We ran HSE06-D3//r²SCAN+rVV10 on SiMeCl3 adsorbed on hydroxylated monoclinic HfO2(-111), with 2.3 terminal OH and 2.3 bridging OH per nm² (coverage 0.76 per nm², reacted: split into SiCH3Cl2 (on Hf and O) and Cl (on Hf), 1 Si-Cl bond opened) (remark: not checked against measurements; other products may be lower) and found that its energy of reactive adsorption from the gas phase, negative for exothermic adsorption is -2.69 eV.